When NiInSn<sub>2</sub> (P-6m2, hexagonal) is calculated with MACE-MPA-0 (machine-learned potential), the heat of formation is -0.06 eV/atom.

We ran PBE+D3(BJ) on BiVSe<sub>4</sub> (P2<sub>1</sub>/m, monoclinic) (started as P21) and found that its heat of formation is -0.28 eV/atom.

We ran PBEsol on ordered Ge<sub>0.5</sub>Si<sub>0.5</sub>O<sub>2</sub> (P6<sub>3</sub>, hexagonal) and found that its heat of formation is -2.26 eV/atom.

When FeCo<sub>3</sub> (P-6m2, hexagonal) is calculated with r²SCAN (remark: doubtful: it includes the strain energy of another functional's geometry), the heat of formation is 0.02 eV/atom.